DFT results

WAl (#227) was studied in r²SCAN, where its shear modulus equals 58 GPa and its Young's modulus equals 160 GPa. Within r²SCAN, AcAlO<sub>3</sub> (#221) is found to have a shear modulus of 135 GPa and a Young's modulus of 331 GPa. Sc<sub>2</sub>Hg<sub>3</sub>In<sub>3</sub> (#47) was studied in r2SCAN+rVV10, where its shear modulus equals 35 GPa and its Young's modulus equals 91 GPa. Tl<sub>2</sub>HgSnSe<sub>4</sub> (#121) was studied in r²SCAN, where its shear modulus equals 12 GPa and its Young's modulus equals 32 GPa. ZnIn2GeN4 (I-42m) was studied in r²SCAN, where its shear modulus equals 72 GPa and its Young's modulus equals 188 GPa. Within r2SCAN+rVV10, Sc<sub>3</sub>InO<sub>2</sub> (#59) is found to have a shear modulus of 32 GPa and a Young's modulus of 85 GPa. AgZn<sub>2</sub>AlSe<sub>4</sub> (#121) was studied in r²SCAN, where its shear modulus equals 24 GPa and its Young's modulus equals 64 GPa. Mn<sub>3</sub>Fe<sub>3</sub>Ga<sub>2</sub> (#115) was studied in r²SCAN, where its shear modulus equals 42 GPa and its Young's modulus equals 112 GPa. Within r²SCAN, Co2Ni7 (P-31m) is found to have a shear modulus of 108 GPa and a Young's modulus of 279 GPa. Within r²SCAN, La2C2F (C2/m) is found to have a shear modulus of 31 GPa and a Young's modulus of 81 GPa. Within r²SCAN, RbWOBr<sub>4</sub> (#12) is found to have a shear modulus of 14 GPa and a Young's modulus of 34 GPa. Within r²SCAN, Ag<sub>8</sub>Cu<sub>8</sub>Hg<sub>8</sub>MnGe<sub>7</sub>S<sub>32</sub> (#82) is found to have a shear modulus of 19 GPa and a Young's modulus of 53 GPa. Within r²SCAN, fergusonite HoNbO<sub>4</sub> is found to have a shear modulus of 66 GPa and a Young's modulus of 173 GPa. Hf12Sn3TaO32 (C2) was studied in r²SCAN, where its shear modulus equals 78 GPa and its Young's modulus equals 205 GPa. YIrSi (Pnma) was studied in r2SCAN+rVV10, where its shear modulus equals 83 GPa and its Young's modulus equals 210 GPa. Within r2SCAN+rVV10, In<sub>2</sub>SnSe<sub>4</sub> (#12) is found to have a shear modulus of 21 GPa and a Young's modulus of 55 GPa.